DFT results

PBEsol+DMFT predicts that Fe₅Ge₃ (space group No. 140) has a computed band gap of 0.00 eV.
GW (G0W0 from PBE) predicts that B2 AlIr ((111)-plane biaxial strain: +1.5%, cell clamped out of plane) has a computed band gap of 0.00 eV.